Calculated properties

According to CCSD(T)//ωB97X-D3(BJ), the gas-phase dissociation Ni(O2CH)2 → Ni(O2CH) + O2CH (remark: not checked against measurements; a ground state's spin is unsure) has a bond dissociation energy at 0 K of 4.35 eV. At the r2SCAN ΔSCF on r2SCAN+rVV10 geometries level, a surface O atom (bonded to Ti, and to Mo of the adsorbate; 0.7 Å above the adsorbate-free surface's top heavy atom) beside reacted MoF6 (split into F4MoO (with O from the slab, on O and Ti) and 2 × F (on Ti)) on pristine rutile TiO2(110) (adsorbate coverage of 0.87 per nm²) (remark: its lab check passed, but had no case like this; other products may be lower) shows a binding energy E_b of the oxygen 1s level with respect to the vacuum level of the surface without adsorbates (calibrated to one measured line) of 536.09 eV, a ΔBE(O 1s) vs. the substrate peak of 0.03 eV, an O 1s CLS in the initial-state approximation, relative to the substrate peak of -0.16 eV and a final-state term of ΔE_B(O 1s) relative to the substrate peak of 0.19 eV. According to DFT (r2SCAN), a hafnium interstitial defect in cubic yttrium(III) oxide (in the most stable geometry along its diffusion pathway) (remark: not checked against measurements) has a relaxation volume in charge state +2 with the Fermi level at the valence band maximum of 13.6 Å³ and a relaxation volume ΔV_rel of the +2 charge state, Fermi energy at the conduction band edge of 22.3 Å³. According to rev-vdW-DF2, the reaction TiCpCl3* + SiH3* → TiCpCl2* + SiH3Cl* on Si/Ti-terminated C54-TiSi2(131) (axes a < b < c) (remark: this method puts whole depositions too far uphill) has a reaction energy for separately adsorbed reactants and products of -0.37 eV. According to r2SCAN with semicore states, a Zn atom (bonded to 4 O at 1.95 to 2.02 Å) in amorphous indium zinc oxide with an atomic In:Zn ratio of 1:2 (undefected host, quenched structure no. 6) (remark: such values missed their lab check; a learned potential made the glass) has a nuclear quadrupole coupling constant C_Q of ⁶⁷Zn of -15.5 MHz. At the transition-state theory with Eckart tunneling on r2SCAN-D4//ωB97X-D3(BJ) level, the gas-phase protolysis WCl4F2 + HF → WCl3F3 + HCl (remark: the same calculation in ωB97M-V missed its lab check on rates) shows a log₁₀[k_∞(100 °C)/(cm³ molec⁻¹ s⁻¹)] of -20.8, a log₁₀[k_∞(200 °C)/(cm³ molec⁻¹ s⁻¹)] of -19.1, a log₁₀[k_∞(300 °C)/(cm³ molec⁻¹ s⁻¹)] of -18.0 and a log₁₀[k_∞(400 °C)/(cm³ molec⁻¹ s⁻¹)] of -17.2. According to r2SCAN+rVV10, the band of the rock of NH2 bonded to two Ru (2 modes per cell) at the reacting site after the step N2H4 → NH2* + NH2* (N2H4 dissociates at its N-N bond) on clean Ru(0001) (1.0 nm² per periodic cell) (remark: not checked against measurements; the product may have lower forms) has an IR intensity per cell with the field normal to the surface of 0.0 km/mol. According to DFT (r2SCAN), one impact of a neutral 25 eV F atom on bare (100) face of Si with tilted dimers in p(2×2) periodicity (perpendicular impact, aimed 1.79 Å laterally from a surface Si at the very top and 0.84 Å from a deeper Si 1.4 Å beneath the top, 0 K slab, at the instant of greatest force on the projectile) (remark: not checked against measurements; one trajectory, not a mean) has a potential energy U, with U = 0 for the slab at rest and the projectile infinitely far away of 5.19 eV.